ωB97M-V//ωB97X-D3(BJ) predicts that bond cleavage in gaseous HfCl3(NH3)⁻ yielding HfCl2(NH3)⁻ and a neutral Cl atom (remark: not checked against measurements) has a D(0 K) of 5.68 eV. scalar-relativistic r²SCAN gives a neutral Na atom interacting with a neutral Zn atom in vacuum (lowest-energy spin-unrestricted solution found) a net number of unpaired electrons at 0.45 Å of 1, a net number of unpaired electrons at 0.5 Å of 3, a net number of unpaired electrons at 0.6 Å of 3, a net number of unpaired electrons at 0.7 Å of 3, a net number of unpaired electrons at 0.8 Å of 3 and a net number of unpaired electrons at 0.9 Å of 1. ωB97M-V//ωB97X-D3(BJ) gives the gas-phase oxidative addition Rh(C2H4)(acac) + CH3CH2I → Rh(C2H4)(C2H5)(acac)I (acac: acetylacetonate) (remark: this method missed its lab check on transition metals' reaction enthalpies) a reaction enthalpy ΔH_r (298 K) of -138.6 kJ/mol, a reaction Gibbs energy Δ_rG at 100 °C and 1 bar of -67.6 kJ/mol, a reaction Gibbs energy Δ_rG at 200 °C and 1 bar of -48.1 kJ/mol, a reaction Gibbs energy Δ_rG at 300 °C and 1 bar of -28.8 kJ/mol and a reaction Gibbs energy Δ_rG at 400 °C and 1 bar of -9.5 kJ/mol. CCSD(T)//ωB97X-D3(BJ) gives the gas-phase dissociative electron attachment e⁻ + (SiH3)2O → SiH2(OSiH3) + H⁻ (remark: not checked against measurements) a thermochemical threshold at 0 K of 3.24 eV. r²SCAN-D4/SMD//B3LYP-D4 with no outer waters predicts that the aqueous conversion of [Ta(C2O4)(OH)4]⁻ (distorted octahedral, singlet, ligand bound by 2 carboxyl O) to [TaO(C2O4)(OH)2(H2O)]⁻ (octahedral, singlet, ligand bound by 2 carboxyl O) (balanced by liquid water; ligand, in any protonation state: oxalate) (remark: not checked against measurements) has a ΔG°(25 °C) of 6.1 kJ/mol. PBEsol on r²SCAN+rVV10 geometries gives a vacancy of oxygen at the 180-degree domain wall on (100) in polar orthorhombic (Pca21) HfO2 (defect of charge +2 at the 3-coordinated O site (0.25, 0.75, 0.25) in paraelectric parent coordinates, one per 51 Å² of wall, tetragonal pattern unreversed, polar layers unshifted) (remark: not checked against measurements; the defect changes its form as the wall passes; uncorrected for its images' field, which can attract the wall) an absolute energy difference between the two domains of 0.007 eV. DFT (r2SCAN) gives interstitial F next to interstitial H in monoclinic ZrO2 (space group P21/c) (charge 0, C1 symmetry, atom: the defect's H, with 1 O and 1 Zr as neighbours) (remark: the structure may be metastable in r2SCAN) an on-site IFC along the stiffest principal axis (rest of the lattice fixed) of 45.4 eV/Å², an on-site force constant along the intermediate principal axis (all other atoms fixed) of 2.70 eV/Å², a minimum principal value of the onsite force-constant tensor Φ_ii (all other atoms clamped) of 2.07 eV/Å² and an E_ZP(H) − E_ZP(D) in the harmonic approximation of 90 meV. ωB97M-V//ωB97X-D3(BJ) predicts that the gas-phase dissociative ionization e⁻ + SnCl2(SMe2) → SnCl2⁺ + Me2S + 2 e⁻ (remark: not checked against measurements) has a thermochemical threshold at 0 K of 10.79 eV. BEEF-vdW on rev-vdW-DF2 geometries gives an ordered monolayer of the amine C12H27N (R-NH2 → RNH2*, R = dodecyl) on bare anatase TiO2(101) (5.17 molecules per nm², 2 per cell) (remark: not checked against measurements) a reaction energy per molecule relative to the uncoated surface and gas-phase molecules (negative = favorable) of -1.51 eV. DFT (r2SCAN) gives an unsupported Ø 1.14 nm nanowire with [2-1-10] axial orientation, made of TaN (tantalum mononitride) (space group P-6m2, no. 187) (28 atoms/cell, cell formula Ta14N14) (remark: magnetic here, unlike the bulk, perhaps spuriously) a highest atom-resolved magnetic moment of 0.50 μ_B, a minimum local magnetic moment (negative if antiparallel to the largest) of -0.37 μ_B and a sum of local magnetic moments per 28-atom cell of 0.22 μ_B. RPBE//r²SCAN+rVV10 predicts that the reaction MoO2Cl2 → MoOCl2* + O* on bare (10-10) face of ruthenium (slab cell with a surface area of 0.92 nm²) (remark: not checked against measurements; its electronic state is in doubt; r2SCAN+rVV10's magnetism here may be an artefact) has an energy of the adsorbed products relative to the separated reactants, with surface annealing of -1.86 eV. HSE06 ΔSCF gives an O atom (bonded to 2 Si at 1.59 to 1.67 Å with an angle of 144°; 1.6 Å from the defect's centre; 0.2 Å into the Si from the interface) at a Si dangling bond (backed by two Si and one O) (charge +1; 1.1 Å into the Si from the interface) in a stack of HfO2 on Si(001) (remark: atoms' shifts narrowly missed their lab check; one small model of the interface; includes this model's interface dipole) a ΔBE(O 1s) vs. the interior mean of defect-free amorphous HfO2 of 1.36 eV. CCSD(T)//PBE0-D3(BJ) gives the gas-phase reaction InMe2(NH2) → InMe2 + NH2 (remark: not checked against measurements) a DH_298 (bond dissociation enthalpy) of 322.1 kJ/mol. HSE06 on r²SCAN geometries gives β-Ga2O3:Nb (C2/m) with [Nb] = 1.6×10²¹ cm⁻³ (4.17% of the Ga sites) (dopants: neutral and periodic, site neighbors: 6 O, lattice: undoped r2SCAN, site symmetry: m, SOC: off) (remark: this method missed its lab check; dopant states pin the Fermi level, so the carrier count is an estimate) a ΔE_BM (pristine host, rigid-band model, equal electron density) of 0.217 eV, an optical effective mass of the undoped host in the rigid-band approximation at the same electron concentration of 0.292 m_e and an unscreened plasmon energy of the undoped host at matched electron density in the rigid-band approximation (RBA) of 0.547 eV. r²SCAN+rVV10 gives one Ne atom in PSG with a 1:8 P:Si atomic ratio (modeled as Si32P4O74) (at the transition state in the bottleneck of one simulation cell, within a ring of 6 Si and 6 O, centered 2.25 Å from the nearest atom of the unperturbed glass, shortest contact Ne···O 2.46 Å) (remark: the glass is a bond-switching model; the top is approximate, as no saddle converged) a q_Bader(Ne) of -0.03 e, a Δr_max of the host atoms of 0.89 angstrom and a distortion energy of the glass matrix of 0.19 eV. scalar-relativistic r²SCAN gives a neutral O atom interacting with a neutral Tc atom in vacuum (lowest-energy state found, ratio of the interatomic potential to the unscreened nuclear repulsion) (remark: not checked against measurements) an interatomic screening function at 0.15 Å separation of 0.341, an interatomic screening function at 0.2 Å separation of 0.267, an interatomic screening function at 0.25 Å separation of 0.209, an interatomic screening function at 0.3 Å separation of 0.163, an interatomic screening function at 0.35 Å separation of 0.129 and an interatomic screening function at 0.4 Å separation of 0.104. PBEsol ΔSCF on r²SCAN+rVV10 geometries gives a Ti atom (bonded to 4 N, and to 2 Ni of the surface) of intact adsorbed Ti(NMe2)4 on bare NiAl(110) surface (θ = 1.08 nm⁻²) (remark: not checked against measurements; less sure for a transition metal in a compound) a core-level Ti 2p3/2 binding-energy shift (relative to Ti bonded to 4 N in gaseous Ti(NMe2)4, after adding the adsorbate-free surface's work function) of -0.29 eV. scalar-relativistic LDA predicts that a free pair of neutral silicon atoms (lowest-energy spin-unrestricted solution found) (remark: unlike r2SCAN's) has a net number of unpaired electrons at 0.125 Å of 2 and a net number of unpaired electrons at 1.8 Å of 0.00. HSE06-D3(BJ)//r²SCAN+rVV10 predicts that the reaction In* + 3 F* + 3 HBr(g) → In vacancy + InBr3(g) + 3 HF(g) at a top In atom (originally bonded to 3 O and 3 F) on F-terminated bixbyite In2O3(111) (3.4 F nm⁻²) (A = 1.78 nm² per surface cell) (remark: r2SCAN+rVV10 missed its lab check on which materials etch) has a ΔE_rxn per atom removed (overall reaction) of 3.36 eV. DFT (PBEsol) predicts that the band of the scissor of SiH2 bonded to two Si (2 modes per cell) at the reacting site before the step H* + H* → H2(g) (with both atoms from the first of two neighbouring top atoms that aren't dimerised (SiH-H and SiH-H); each site atom also has an outer H) on H-covered Si(001)-2×1 (2.4 nm² cell) has an intensity-weighted mean harmonic frequency of 852 cm^-1. r²SCAN-D4//ωB97X-D3(BJ) gives gas-phase negative ion formation via e⁻ + MoSCl → MoS⁻ + Cl (remark: not checked against measurements) a thermochemical threshold at 0 K of 2.87 eV. hybrid DFT (HSE06) gives wurtzite AlN with Li on 12.5% of the cation sites and Hf on 25% of the cation sites (stress-free, one quasi-random Al30Hf12Li6N48 cell) (remark: not checked against measurements) a cell length a of 3.299 angstrom and a lattice parameter c of 4.873 angstrom. r²SCAN+rVV10 predicts that the reaction CH3(g) + H* → CH4(g) (abstraction by a radical) at a surface Si atom on hydrogen-covered 4H-SiC(11-20) (lateral cell area of 1.07 nm²) has a transition-state Bader charge of the reacting Si atom of 2.72 e, a transition-state Bader charge of the reacting H atom of -0.51 e and a transition-state Bader charge of the reacting C atom of -0.11 e. transition-state theory on optB88-vdW//r²SCAN+rVV10 predicts that the reaction [CH3O3S]* + MoCl5 → Cl* + [CH3O3S]MoCl4* at a full inhibitor layer of methanesulfonic acid (bound by MeSO3H → CH3SO3* + ½ H2; 5.9 per nm²) on bare (110) face of molybdenum (in-plane cell area 1.54 nm², pressure of the gas 10 Pa) (remark: not checked against measurements; each molecule is taken to wait as the bound ion; from a constrained structure, not a true saddle; includes a rearrangement of the surface; the adsorbed precursor is ionized, so this holds only at about one per cell; the top may be a constrained point on the way into the layer; with estimated vibrations) has an Arrhenius activation energy of the surface reaction starting from the adsorbed state at 400 °C of 1.36 eV, a base-10 logarithm of the unimolecular rate constant from the adsorbed state in s⁻¹ at 400 °C of 1.8 and a log₁₀ of the forward reaction rate per surface site (s⁻¹) at 400 °C, back reaction ignored of -1.6.